Simulation summary

When La₅AlO₉ (P3m1, #156) is calculated with MACE-MPA-0+D3(BJ) (machine-learned potential), the lowest zone-centre optic mode frequency (negative when imaginary) is -234.9 cm^-1. We ran PBE+U on tetragonal HfO₂ and found that its conduction-band effective mass is 0.86 m0. We ran PBEsol on SnTeO₄ (Pnma, #62) and found that its formation energy from the elements is -0.92 eV/atom. When ordered CaGa₀.₅In₀.₅ (Amm2, #38) is calculated with PBEsol, the mass density is 4.099 g cm⁻³, the mean nearest-neighbour (NN) spacing is 3.026 angstrom, the a-axis lattice constant is 4.639 angstrom, the lattice parameter b is 3.907 angstrom, the lattice parameter c is 11.83 angstrom and the mean In-site bond distance (CN = 2) is 2.881 angstrom. We ran LDA on Na2Li2SeTe (P4mm) (remark: doubtful) and found that its harmonic average of the effective mass of holes over crystal directions is 0.635 m0. When ZnInAlO₄ (Imma, #74) is calculated with LDA, the conduction-band effective mass is 0.26 m0. We ran LDA on ordered Ge₀.₅Si₀.₅O₂ (Cmmm, #65) ([001]–[010] shear strain: +1.5%) (remark: without LO-TO splitting) and found that its highest optical phonon frequency at Γ is 894 cm^-1. When CaHf₂O₅ (Cmcm, #63) ((001) biaxial strain, ε = +1.5%) is calculated with r²SCAN (remark: doubtful), the harmonic average of the effective mass of holes over crystal directions is 1.470 m0 and the strain energy per atom is 5.918 meV per atom.